1. Co substituting for Ni at the Σ3 (111)[1-10] symmetric tilt grain boundary in CsCl-type NiAl, 1.76 solute atoms per nm²: RPBE (remark: not checked against measurements) segregation energy at the most favourable site relative to the corresponding bulk NiAl site, negative if bound -0.04 eV